r2SCAN+SOC gives F6Fr2Hg in Fm-3m, no. 225 (remark: doubtful: the average over energy may be far from the value at the Fermi level itself, and can even change the other way) a DOS near EF (about ±0.4 eV) of 0.617 states/eV per atom.
HSE06 gives Al3TaTi2 in Cmmm, no. 65 a DOS near EF (about ±0.4 eV) of 0.467 states/eV per atom.
AM05 predicts that an aluminum-on-boron substitution (Al_B) (site 3 of 4) in B4Co2FeNi in Pm, no. 6 (substituted fraction x = 1/16) has a DOS near EF (about ±0.4 eV) of 0.396 states/eV per atom.
optB88-vdW gives a lead-on-germanium substitution (Pb_Ge) in Fe6GaGe in P4/mmm, no. 123 (substituted fraction x = 1/4) a DOS near EF (about ±0.4 eV) of 0.702 states/eV per atom, a spin polarization near the Fermi level of -50.71 %, a total spin magnetic moment of the cell of 53.52 μB and a largest single-site spin moment (m_max) of 2.304 μB.
PBEsol predicts that CoCuInSc in F-43m, no. 216 has a DOS near EF (about ±0.4 eV) of 0.745 states/eV per atom, a spin polarization near the Fermi level of -9.95 % and a largest single-site spin moment (m_max) of 0.396 μB.
HSE06 gives a neutral nickel-site vacancy (V_Ni) in AlCoNbNi in F-43m, no. 216 (supercell size: 32 atoms) a DOS near EF (about ±0.4 eV) of 0.298 states/eV per atom, a spin polarization near the Fermi level of 28.23 %, a total spin magnetic moment of the cell of 18.02 μB and a largest single-site spin moment (m_max) of 1.782 μB.
r2SCAN predicts that neutral gold on the platinum site (Au_Pt) (site 3 of 4) in AuPt9Rh2 in P4/mmm, no. 123 (supercell size: 24 atoms) has a DOS near EF (about ±0.4 eV) of 1.411 states/eV per atom.
r2SCAN gives a neutral silver-site vacancy (V_Ag) (next to 9 Ag and 3 Se) in Ag5Se in P-62m, no. 189 (supercell size: 36 atoms) a DOS near EF (about ±0.4 eV) of 0.207 states/eV per atom.
optB88-vdW predicts that a neutral Ag-on-In antisite (5-fold site) in Ba2AgIn3Sn4 in P-4m2 (30-atom cell) has a DOS near EF (about ±0.4 eV) of 0.380 states/eV per atom.
r2SCAN+D3(BJ)-ATM+SOC predicts that Ga3IrSc3 in C2/m, no. 12 has a DOS near EF (about ±0.4 eV) of 0.611 states/eV per atom.
r2SCAN predicts that Ca2IrAuIn4 in Pm has a DOS near EF (about ±0.4 eV) of 0.420 states/eV per atom.
HSE12s gives AlMoPd6 in P4/mmm, no. 123 a DOS near EF (about ±0.4 eV) of 0.302 states/eV per atom, a spin polarization near the Fermi level of 40.52 % and a largest single-site spin moment (m_max) of 1.666 μB.
r2SCAN-L gives an antimony-on-indium substitution (Sb_In) in rocksalt indium monotelluride (doped with 12.5% antimony) (remark: doubtful: the k-mesh, or the interpolation on it, may be too coarse) a DOS near EF (about ±0.4 eV) of 0.456 states/eV per atom.
HSE06 gives a neutral molybdenum-site vacancy (V_Mo) in IMo3S3 in R-3, no. 148 (supercell size: 28 atoms) a DOS near EF (about ±0.4 eV) of 0.236 states/eV per atom.
HSE06 gives a phosphorus-on-selenium substitution (P_Se) in Al2CuSe4 in P-42m, no. 111 (substituted fraction x = 1/16) a DOS near EF (about ±0.4 eV) of 0.308 states/eV per atom.
LDA predicts that a gold-on-palladium substitution (Au_Pd) (next to 2 In and 10 Pd) in InPd5 in R32, no. 155 (substituted fraction x = 1/20) (remark: doubtful) has a DOS near EF (about ±0.4 eV) of 0.914 states/eV per atom.
PBEsol predicts that a neutral Fe vacancy in C15 YbFe2 in Fd-3m (24-atom cell) (remark: doubtful) has a DOS near EF (about ±0.4 eV) of 3.463 states/eV per atom and a total spin magnetic moment of the cell of 24.3 μB.
TASK predicts that a tin-on-antimony substitution (Sn_Sb) in CoNi2Sb in P4/mmm, no. 123 (doped with 25% tin) has a DOS near EF (about ±0.4 eV) of 0.931 states/eV per atom.
OFR2 gives Ca3Mg7Zn2 in R-3m, no. 166 a DOS near EF (about ±0.4 eV) of 0.583 states/eV per atom.
PBEsol predicts that Ir substituting for Ta in rock-salt TaC in Fm-3m (1 in 16) has a DOS near EF (about ±0.4 eV) of 0.353 states/eV per atom.
r2SCAN predicts that Ti4SiCN in Cmc21 has a DOS near EF (about ±0.4 eV) of 0.441 states/eV per atom and an alloy formation enthalpy from the Cmcm parent compounds Ti4SiN2 and Ti4SiC2 of -14.91 meV atom⁻¹.
WC predicts that Al3Co2Ti3 in P-62m, no. 189 has a DOS near EF (about ±0.4 eV) of 0.623 states/eV per atom.
r2SCAN+SOC gives Ta2Si (ditantalum silicide) in Pnma, no. 62 a DOS near EF (about ±0.4 eV) of 0.315 states/eV per atom.
PBEsol predicts that a carbon-on-nitrogen substitution (C_N) in NSnZr3 in Cmcm, no. 63 (substituted fraction x = 1/6) has a DOS near EF (about ±0.4 eV) of 0.510 states/eV per atom.